Simulation summary

According to transition-state theory on r2SCAN+rVV10, MoO2Cl2 adsorbed on a full inhibitor layer of acetic acid (bound by AcOH + OH* → C2H3O2* + H2O; 3.4 per nm²), less one molecule per cell, on amorphous SiO₂ with 4.1 OH/nm² (1.45 nm² surface unit cell, gas-phase pressure of 10 Pa) (remark: not checked against measurements; one patch of a glass that a learned potential made; the slab has a lower form; with estimated vibrations) has a log10 of the equilibrium fractional coverage by the intact molecule, ignoring reactions (400 °C) of -7.2.